- wurtzite indium arsenide, -0.8% isotropic strain within the (10-10) plane: DFT (LDA) ΔE vs. the undeformed cell 1.220 meV/atom, average in-plane stress (σxx + σyy)/2 (tensile > 0) -0.885 GPa
- ordered Zn0.25Hg0.75S (R3m): PET-OMAD-S (machine-learned potential) shear modulus (VRH average) 17.42 GPa, isotropic Young's modulus in the Voigt–Reuss–Hill (VRH) scheme 47.73 GPa, elastic stiffness c11 85.33 GPa, elastic stiffness c12 45.61 GPa, elastic stiffness c13 45.91 GPa, elastic stiffness c33 107.5 GPa
- AgScSe2 (P3m1): MVS conduction-band effective mass 0.94 m_e
- RuRhNiAg (Cmm2): DFT-r2SCAN density of states within about 0.2 eV of the Fermi energy 1.302 states/eV per atom, average electron speed at the Fermi level 2.851 10⁵ m/s